DFT-LDA run on monoclinic intermetallic TaV₂Rh₃Ni₆ in C2/m, no. 12, under biaxial strain of +3% in the (100) plane finished: calculated band-gap energy = 0.00 eV